Calculated properties

Compound, Space group, Method, Calculated band gap [eV], expt.
Heusler ScPd2In, Fm-3m, GGA-PBEsol, 0.0, -
defect chalcopyrite CdIn₂Te₄, I4̄, DD-r2SCANH with spin-orbit coupling, 1.6, band gap = 1.15 eV (indirect)